{"compound": "bare (0001) face of ruthenium", "system": "reaction HfCl4 → HfCl3* + Cl* at a full inhibitor layer of butylphosphonic acid (bound by BuPO3H2 → PC4H10O3* + ½ H2; 5.7 per nm²), less one molecule per cell,, supercell area 1.57 nm², p_gas = 10 Pa", "method": "transition-state theory on r2SCAN+rVV10", "remark": "not checked against measurements; from a constrained structure, not a true saddle; the inhibitors move aside, over an unknown barrier; the reference layer relaxed to a lower form; the top may be a constrained point on the way into the layer; with estimated vibrations", "base-10 logarithm of the per-site net rate in s⁻¹ at 250 °C, assuming no competing reactions": -9.9, "base-10 logarithm of the per-site net rate in s⁻¹ at 350 °C, assuming no competing reactions": -8.4}
{"compound": "a-SiO₂ with a surface OH coverage of 4.1 per nm²", "system": "bis(ethylcyclopentadienyl)ruthenium adsorbed on a full inhibitor layer of (tert-butyl)(dimethylamino)dimethylsilane (bound by SiMe2(tBu)(NMe2) + H* → SiC6H15* + C2H7N; 2.1 per nm²), supercell area 1.45 nm², p_gas = 10 Pa", "method": "transition-state theory on optB88-vdW//r2SCAN+rVV10", "remark": "not checked against measurements; one patch of a glass that a learned potential made; the slab has a lower form; with estimated vibrations", "log10 of the fractional coverage of physisorbed or chemisorbed intact molecules in equilibrium with the gas at 250 °C, not counting reactions": -4.3}
{"compound": "bare (100) face of copper", "system": "reaction Ru(tmm)(CO)3 → Ru(tmm)(CO)2* + CO* (Ru(tmm)(CO)3 = tricarbonyl(trimethylenemethane)ruthenium) at a full inhibitor layer of butanethiol (bound by BuSH → C4H9S* + ½ H2; 5.9 per nm²), less one molecule per cell,, supercell area 1.01 nm², p_gas = 10 Pa", "method": "transition-state theory on optB88-vdW//r2SCAN+rVV10", "remark": "not checked against measurements; a product has no bond to the surface, and might desorb; the product can fall back, so it assumes a further step that takes 1 s; the reference layer relaxed to a lower form; with estimated vibrations", "base-10 logarithm of the per-site net rate in s⁻¹ at 150 °C, assuming no competing reactions": -26.4, "base-10 logarithm of the per-site net rate in s⁻¹ at 250 °C, assuming no competing reactions": -23.9, "base-10 logarithm of the per-site net rate in s⁻¹ at 350 °C, assuming no competing reactions": -22.1}
{"compound": "bare W(110)", "system": "bis(ethylbenzene)molybdenum adsorbed on a full inhibitor layer of aniline (bound by aniline → C6H6N* + ½ H2; 2.7 per nm²), less one molecule per cell,, 1.48 nm² cell", "method": "transition-state theory on rev-vdW-DF2//r2SCAN+rVV10", "remark": "not checked against measurements; a structure isn't fully relaxed; crowded by its periodic images; with estimated vibrations", "E_a(molecular desorption, 250 °C) in the Arrhenius rate law [eV]": 0.80, "log10 k_des (k_des in s⁻¹) for desorption of the intact molecule at 150 °C": 8.9, "log10 k_des (k_des in s⁻¹) for desorption of the intact molecule at 250 °C": 10.7, "log10 k_des (k_des in s⁻¹) for desorption of the intact molecule at 350 °C": 12.0}
{"compound": "a-HfO₂ with a surface OH coverage of 6.7 per nm²", "system": "reaction SiH3Cl → SiH3* + Cl*, slab cell with a surface area of 1.19 nm²", "method": "ωB97M-V//r2SCAN+rVV10", "remark": "not checked against measurements; one patch of a glass that a learned potential made; other bonds change too", "ΔE_rxn (separated reactants → adsorbed products) [eV]": -1.53}
{"compound": "a-MoO₃ with 4.1 OH/nm² (Mo native oxide model)", "system": "reaction O-[C4H12NSi]* + Ru(EtCp)2 → O-Ru(EtCp)* + [C4H12NSi]EtCp (Ru(EtCp)2 = bis(ethylcyclopentadienyl)ruthenium) at a full inhibitor layer of bis(dimethylamino)dimethylsilane (bound by SiMe2(NMe2)2 + H* → SiC4H12N* + C2H7N; 2.0 per nm²), less one molecule per cell,, slab cell with a surface area of 1.46 nm²", "method": "r2SCAN+rVV10", "remark": "not checked against measurements; from a constrained structure, not a true saddle; its electronic state is in doubt; one patch of a glass that a learned potential made", "saddle-point energy relative to the isolated reactants [eV]": 2.44}
{"compound": "TiN(111), with a full layer of O in the places of the next N, and H on one O in three, carrying the product of O-H* + RuCpEt(CO)2 → O-RuEt(CO)2* + CpH", "system": "H2 adsorbed, slab cell with a surface area of 0.93 nm²", "method": "transition-state theory on optB88-vdW//r2SCAN+rVV10", "remark": "not checked against measurements; the precursor's own reaction is doubtful", "E_a(molecular desorption, 250 °C) in the Arrhenius rate law [eV]": 0.04, "log10 k_des (k_des in s⁻¹) for desorption of the intact molecule at 150 °C": 12.5, "log10 k_des (k_des in s⁻¹) for desorption of the intact molecule at 250 °C": 12.6, "log10 k_des (k_des in s⁻¹) for desorption of the intact molecule at 350 °C": 12.7, "log10 k_des (k_des in s⁻¹) for desorption of the intact molecule at 450 °C": 12.7}
{"compound": "bare TiC(100) slab", "system": "reaction RuCp2 → C10H9Ru* + H* (by C-H scission; RuCp2 = bis(cyclopentadienyl)ruthenium), slab cell with a surface area of 1.21 nm²", "method": "r2SCAN+rVV10", "remark": "not checked against measurements", "annealed-surface reaction energy, separated reactants to adsorbed products [eV]": -1.48}